Calculated properties

## CsLuO2 in R-3m
r2SCAN results
density: 7.920 g/cm³
mean distance to the nearest neighbour: 2.481 Å
lattice constant a: 3.472 Å
lattice constant c: 20.48 Å
mean distance from the Lu site to its 6 nearest neighbours: 2.290 Å
measured: CsLuO2 (phase not stated): density 7.8 g/cm³

## ZrMo3Ga2C2 in P3m1
r2SCAN results
density: 8.027 g/cm³
mean distance to the nearest neighbour: 2.296 Å
lattice constant a: 3.136 Å
lattice constant c: 13.17 Å
mean distance from the Zr site to its 3 nearest neighbours: 2.257 Å

## LaYV2O8 in I-4m2
r2SCAN results
density: 4.441 g/cm³
mean distance to the nearest neighbour: 1.827 Å
lattice constant a: 7.301 Å
lattice constant c: 6.422 Å
mean distance from Y to its 8 nearest neighbours: 2.406 Å
mean distance from La to its 8 nearest neighbours: 2.476 Å

## Au9InSb2 in P-3m1
r2SCAN results
density: 15.37 g/cm³
mean distance to the nearest neighbour: 2.925 Å
lattice constant a: 6.093 Å
lattice constant c: 7.162 Å
mean distance from the Au site to its 12 nearest neighbours: 3.006 Å

## Y2AuCu3 in P4mm
r2SCAN results
density: 8.506 g/cm³
mean distance to the nearest neighbour: 2.806 Å
lattice constant a: 3.544 Å
lattice constant c: 8.791 Å
mean distance from the Au site to its 14 nearest neighbours: 3.108 Å

## SrRhSi6 in P4/mmm
r2SCAN results
density: 4.326 g/cm³
mean distance to the nearest neighbour: 2.553 Å
lattice constant a: 4.393 Å
lattice constant c: 7.140 Å
mean distance from the Si site to its first shell of neighbours: 2.697 Å

## Y4MoAl3 in I4/mmm
r2SCAN results
density: 4.772 g/cm³
mean distance to the nearest neighbour: 3.082 Å
lattice constant a: 5.082 Å
lattice constant c: 14.35 Å
mean distance from the Y site to its 14 nearest neighbours: 3.317 Å

## ordered Mo0.5W0.5Fe3Si2 in I4/mmm
r2SCAN results
density: 9.127 g/cm³
mean distance to the nearest neighbour: 2.381 Å
lattice constant a: 3.841 Å
lattice constant c: 17.94 Å
mean distance from W to its 12 nearest neighbours: 2.654 Å
mean distance from Mo to its 12 nearest neighbours: 2.654 Å

## NaSr2LaTe4 in P2/m
HSE06 results
density: 4.900 g/cm³
mean distance to the nearest neighbour: 3.247 Å
lattice constant a: 8.050 Å
lattice constant b: 4.687 Å
lattice constant c: 8.043 Å
β of the conventional cell: 108.9 °

## BiSbTe2I2 in Pm
r²SCAN+D3(BJ) results
density: 6.197 g/cm³
mean distance to the nearest neighbour: 3.052 Å
mean distance from Bi to its 6 nearest neighbours: 3.145 Å
mean distance from Sb to its 6 nearest neighbours: 3.114 Å

## ordered CoAlSi0.5Ge0.5 in Imma
r2SCAN results
density: 5.529 g/cm³
mean distance to the nearest neighbour: 2.404 Å
lattice constant a: 5.480 Å
lattice constant b: 5.483 Å
lattice constant c: 10.89 Å
mean distance from Ge to its 10 nearest neighbours: 2.622 Å

## Zr3S4Se2 in P3m1
r²SCAN+D3(BJ) results
density: 4.368 g/cm³
mean distance to the nearest neighbour: 2.590 Å
lattice constant a: 3.708 Å
lattice constant c: 17.87 Å
mean distance from the Zr site to its 6 nearest neighbours: 2.605 Å

## ordered Al0.25Ga0.75P0.75As0.25 in R3m
r2SCAN results
density: 4.010 g/cm³
mean distance to the nearest neighbour: 2.372 Å
lattice constant a: 3.896 Å
lattice constant c: 38.19 Å
mean distance from the Al site to its 4 nearest neighbours: 2.400 Å

## CsRb2As in Fm-3m
HSE06 results
density: 3.938 g/cm³
mean distance to the nearest neighbour: 3.729 Å
lattice constant a: 8.612 Å
mean distance from the Rb site to its 8 nearest neighbours: 3.729 Å

## FrPdSe2 in Cmcm
r2SCAN results
density: 4.817 g/cm³
mean distance to the nearest neighbour: 2.753 Å
lattice constant a: 6.541 Å
lattice constant b: 14.10 Å
lattice constant c: 7.285 Å
mean distance from the Se site to its 2 nearest neighbours: 2.430 Å

## ordered Sr0.25Ca0.75O in P-43m
r2SCAN results
density: 3.025 g/cm³
mean distance to the nearest neighbour: 2.283 Å
lattice constant a: 5.304 Å
mean distance from Ca to its 4 nearest neighbours: 2.269 Å
mean distance from Sr to its 4 nearest neighbours: 2.385 Å